Calculated properties

reaction C2* → 2 C* on Al/Co-terminated CoAl(110) precovered with 6.6 AlCl per nm², 0.91 nm² surface supercell by rev-vdW-DF2 => C-C distance in the transition state (breaking bond) 1.93 Å, magnitude of the transition state's imaginary frequency (rigid slab) 109 cm-1, net Bader charge on the adsorbate in the transition state -2.77 e, zero-point correction to the forward barrier -0.03 eV
CH$_3$C* dissociation into CH$_3$* and C* on Ir(100) by rev-vdW-DF2 => C-C distance in the transition state (breaking bond) 1.96 Å, magnitude of the transition state's imaginary frequency (rigid slab) 397 cm-1, net Bader charge on the adsorbate in the transition state -0.42 e, zero-point correction to the forward barrier -0.07 eV
dissociation of adsorbed CHCCHC into 2 adsorbed CHC on Rh(100) by rev-vdW-DF2 => C-C distance in the transition state (breaking bond) 1.91 Å, magnitude of the transition state's imaginary frequency (rigid slab) 314 cm-1, net Bader charge on the adsorbate in the transition state -0.78 e, zero-point correction to the forward barrier -0.08 eV